Formula, Symmetry, System, Theory, Remark, Result, measured
tetragonal LaCuAuGe2, No. 119, "(100)-oriented surface, 6.4 Å film", r2SCAN, -, work function 3.9 eV, -
B2 CoFe, -, -, r2SCAN, -, density of states within about 0.4 eV of the Fermi level 0.431 states/eV per atom; spin polarisation near the Fermi level -40.63 %; largest spin moment on one atom 3.096 μB, "ordered moment = 2.9 μB (for Fe, ordered alloy, neutron diffraction and magnetometer)"
monoclinic Sn2SSeTe2, No. 12, "neutral sulfur antisite on the tin site (next to 2 Se and 4 Te), 36-atom cell, from the pure elements", HSE06, doubtful: it includes the strain energy of another functional's geometry, formation energy 2.1 eV, -
VCr8, I4/mmm, "(100) surface, 17.0 Å film", r²SCAN+rVV10, doubtful: it includes the strain energy of another functional's geometry, surface energy 4.4 J/m2, -
hexagonal ScIrSn, No. 189, -, r2SCAN, -, formation energy -0.9 eV/atom, -
triclinic Cd2HgZnS4, No. 1, "neutral cadmium vacancy (site 2 of 2), 32-atom cell", HSE06, -, calculated widest gap near the Fermi level 1.744 eV; calculated gap between filled and empty levels 0.000 eV, -
tetragonal CrFeNi6, No. 123, "gold substitutional on nickel (next to 2 Cr, 2 Fe and 8 Ni), 1 in 24", r2SCAN, -, substitution energy 0.6 eV, -
monoclinic Ga7P6As, No. 8, "germanium substitutional on phosphorus (site 4 of 6), 1 in 12", r²SCAN+rVV10+SOC, doubtful: it includes the strain energy of another functional's geometry, substitution energy 1.7 eV, -
MgHfN2, I41/amd, "Zn substituting for Mg, 1 in 8", vdW-DF2, doubtful: it includes the strain energy of another functional's geometry, substitution energy 2.3 eV, -
tetragonal BaSr4Zn, No. 123, -, HSE06, -, calculated band gap 0.0 eV, -
cubic cadmium peroxide, -, -, MACE-MPA-0 (machine-learned potential), -, formation energy -0.7 eV/atom, -
Li2BaNb2O7, I4/mmm, -, r2SCAN, -, calculated widest gap near the Fermi level 2.070 eV; calculated gap between filled and empty levels 2.070 eV, -
hexagonal LaAgSb, No. 194, "bismuth substitutional on antimony, 1 in 12", PET-MAD-S 1.6 (machine-learned potential), -, substitution energy 0.4 eV, -
L12 NbRu3, -, "hafnium substitutional on niobium, 1 in 8", AM05, doubtful: it includes the strain energy of another functional's geometry, substitution energy -0.3 eV, -
TaNbC, P3m1, "neutral Ta vacancy, 27-atom cell, from the pure elements", PBEsol, -, formation energy 5.2 eV, -
zeta′-Au5Sn, -, -, HSE12s, -, density of states within about 0.4 eV of the Fermi level 0.241 states/eV per atom, -
rhombohedral NiCu2Sn4, No. 166, -, PBEsol, -, formation energy -0.1 eV/atom, -
monoclinic Mg13Mn, No. 12, "(110)-oriented surface, 14.2 Å film", rMS-RPBEl, not the ground state, work function 3.6 eV, -
rhombohedral Hf2CrMn3, No. 166, -, TM, doubtful, magnetic moment 0.4 μB/atom, -
tetragonal Hf2Co2Au, No. 127, "(100)-oriented surface, 6.9 Å film", r2SCAN, -, mean distance to the nearest neighbour 2.554 Å; distance between the film's outermost nuclei 5.426 Å; shortest distance between two atoms 2.443 Å, -
Ruddlesden-Popper SrSm2Al2O7, -, -, BEEF-vdW, -, largest spin moment on one atom 5.063 μB, -
monoclinic Ca3Ag2Al9, No. 12, "tin substitutional on aluminum (8-fold site), 1 in 18", HSE06, -, density of states within about 0.4 eV of the Fermi level 0.232 states/eV per atom, -
Ba3SSe2, P-3m1, "N substituting for S, 1 in 4", TASK, -, net spin moment of the cell 1 μB; largest spin moment on one atom 0.354 μB, -
Hf2Ge, I4/mcm, "Be substituting for Ge, 25% Be", rMS-RPBEl, -, density of states within about 0.4 eV of the Fermi level 0.746 states/eV per atom, -